## tetragonal MoNa₃O₄Br (P4/nmm)
r2SCAN+U results
net spin moment: 0.00 μB per atom

## Cu2ZnSiO4 (C2/m)
DFT (r2SCAN) results
net spin moment: 0.00 μB per atom

## B2 TiOs (Pm-3m)
DFT (r2SCAN) results
net spin moment: 0.00 μB per atom

## hexagonal BaNaSb (P-62m)
r2SCAN+rVV10 results
net spin moment: 0.00 μB per atom

## SrPdPb (Pnma)
DFT (r2SCAN) results
net spin moment: 0.00 μB per atom

## rhombohedral Rh₇Sr₃Li₂ (R-3m)
DFT (r2SCAN) results
remark: the magnetic order is undecided
net spin moment: 0.13 μB per atom

## monoclinic InCuP₂S₆ (Cc)
DFT (LDA) results
net spin moment: 0.00 μB per atom

## Cs3KCuCl5 (Imm2)
rev-vdW-DF2 results
net spin moment: 0.00 μB per atom

## chalcopyrite-type CuPN₂
r2SCAN+rVV10 results
net spin moment: 0.00 μB per atom

## AcOF (F-43m)
DFT (r2SCAN) results
net spin moment: 0.00 μB per atom

## tetragonal AuBa (I4₁/amd)
DFT (PBE) results
net spin moment: 0.00 μB per atom

## BaMgSi (P4/nmm)
DFT (r2SCAN) results
net spin moment: 0.00 μB per atom